DFT results

Crystal	Space group	Case	Functional	Remark	Result
Pb₃SnSe₄	P-1, #2	neutral vacant tin site, 32-atom cell	DFT-PBEsol	-	calculated HOMO-LUMO gap 0.000 eV; calculated largest gap near E_F 0.299 eV
Ti8CN4	P-4m2	Nb substituting for Ti (site 4 of 4), 1 in 16	DFT-r2SCAN	-	energy of substitution 0.71 eV
CaHBr2	P-1	I substituting for Br (site 2 of 2), 1 in 16	DFT-HSE06	-	a 4.299 angstrom; b 7.449 angstrom; average distance from the dopant site to its 3 nearest neighbors 3.141 angstrom
Zr3NbC2N2	R-3m	(11-20) surface, 6.4 Å film	DFT-HSE06	-	work function 3.18 eV
MgCd₂ZnO₄	P1, #1	neutral vacant zinc site, 32-atom cell, from the pure elements	DFT-PBEsol	doubtful: it relaxed to a cell whose proportions differ from the given one's by over 8%	E_form 6.03 eV
Ba2SiGeN4	I-4	-	TASK	-	strong-absorption edge at α = 10 × 10⁴ cm⁻¹ 4.273 eV; R at 589 nm 14.89 %; optical constant n at 589 nm 2.257; k (589 nm) 0.000; optical constant n at 193 nm 2.611; k (193 nm) 1.036
Sm₂CN₂O₂	P-3m1, #164	-	HSE12s	doubtful	calculated band gap 4.79 eV
GeSi2	I41/amd	(100) surface, 7.8 Å film, hydrogen-capped	DFT-r2SCAN	-	calculated band gap 1.44 eV
CsLa2CuSe4	Cmcm	neutral La vacancy, 32-atom cell	DFT-r2SCAN	-	total spin moment m_s of the cell 3 μB; maximum local spin moment 0.286 μB
TaNb₂WCo₈	P3m1, #156	zirconium dopant on a niobium site (next to 12 Co, 1 Nb and 3 W), 1 in 6	DFT-r2SCAN	-	a 4.706 angstrom; lattice constant c 7.691 angstrom; average distance from the dopant site to its 16 nearest neighbors 2.815 angstrom; relative change in mean atomic volume 0.698 %
Hf₄SnSe₁₀	C2/m, #12	neutral interstitial tin, 30-atom cell, from the pure elements	r2SCAN+D3(BJ)	-	E_form 0.44 eV
hexagonal ZrO	P-62m	In substituting for Zr (6-fold site), 1 in 18	r2SCAN+rVV10	-	energy of substitution 4.25 eV